Simulation summary

We ran PBE hop and exchange barriers with kinetic Monte Carlo on Cu on Pd(100) at −2% strain, at 300 K and 0.02 ML/s and found that its fraction of atoms that exchange places with seed atoms is 0.0 %.
When Al/Al(100) at +2% strain, 146 K and 0.5 ML/s is calculated with PBE hop and exchange barriers with kinetic Monte Carlo, the fraction of atoms that exchange places with seed atoms is 0.0 %.
When Au on the Pd(100) seed (−2% strain, 0.2 ML/s deposition at 310 K) is calculated with PBE hop and exchange barriers with kinetic Monte Carlo, the fraction of atoms that exchange places with seed atoms is 0.0 %.